Computed values

With PET-OMAD-S (machine-learned potential), we obtain for a neutral Ga vacancy (site 1 of 4) in Ga4AlAs4Sb (R3m) (30-atom cell, from the pure elements) a defect formation energy of 2.64 eV.
Calculations on Bi substituting for Ge in CuTiGe (I4/mmm) (1 in 18) with DFT (PBEsol) yield a substitution energy of 1.93 eV.
Calculations on the (100) Ba2GaSe surface (Cmcm, orthorhombic) (9.4 Å thick film) with SG4 yield a density of states within about 0.2 eV of the Fermi level of 0.700 states/eV per atom.
With DFT (PBEsol), we obtain for the (11-20) KNaPH surface (P3m1, trigonal) (9.9 Å thick film) a computed band gap of 0.74 eV.
With PET-OMat-S (machine-learned potential), we obtain for a S_Se center (next to 3 Ta) in ZrTaSe4 (P-3m1, trigonal) (substituted fraction x = 1/16) (remark: doubtful: it includes the strain energy of another functional's geometry) a substitution energy of -0.27 eV.
With hybrid DFT (HSE06), we obtain for the (110) surface of Y5RhPd4 (P4/mmm) (7.3 Å film) (remark: doubtful: it includes the strain energy of another functional's geometry) a surface energy of 1.11 J/m².
Calculations on Cs2KRbTe2Se4 (Cm, monoclinic) with DFT (r2SCAN) yield a computed band gap of 1.18 eV.
With HSE12s, we obtain for the (010) K2VCl3F surface (Immm, orthorhombic) (12.2 Å thick film) (remark: not the ground state) a net moment of 0.43 μB per atom.
With DFT (r2SCAN), we obtain for a Mg_Pt center in 1T-PtSe2 (P-3m1, trigonal) (substituted fraction x = 1/9) a density of states within about 0.4 eV of the Fermi level of 0.257 states/eV per atom.
With hybrid DFT (HSE06), we obtain for the (11-20) Ti4InGeC2 surface (P-6m2, hexagonal) (4.6 Å thick film) a computed band gap of 0.00 eV.
Calculations on a thin film exposing the (010) face of GaAl2N3 (approximately 14 Å thick, {110} in cubic notation) with DFT (PBEsol) yield an ionization potential of 5.83 eV.
Calculations on the (010) CsSnF2Br surface (Cm, monoclinic) (7.1 Å thick film) with hybrid DFT (HSE06) yield a computed band gap of 4.10 eV.
With hybrid DFT (HSE06), we obtain for the (10-11) Zr3O2 surface (R-3c, rhombohedral) (6.9 Å thick film) a work function of 2.84 eV.
Calculations on a thin film exposing the (11-20) face of Ti2GaN (thickness ≈ 9 Å, indices referred to the ordered cell, Zr substituted for the outermost Ti) with HSEsol (remark: doubtful: this k-mesh is coarse for a metal) yield a work function of 3.26 eV.
Calculations on an As_Ge center (site 2 of 6) in PbSi5Ge6 (P3m1, trigonal) (substituted fraction x = 1/18) with PET-OMat-S (machine-learned potential) yield a substitution energy of -0.16 eV.
Calculations on Nb5In (P4/mmm, tetragonal) with DFT (r2SCAN) yield a volume of 18.6 Å³ per atom.